Ti at the bcc Mo Σ17 (530)[001] symmetric tilt grain boundary, on a Mo site at a distance of 2.6 Å from the grain boundary plane, 1 solute atom per 0.87 nm² of boundary by r2SCAN meta-GGA (remark: this method missed its lab check) → E_seg vs. substitutional solute in bulk Mo (E_seg < 0: segregation favored) 0.20 eV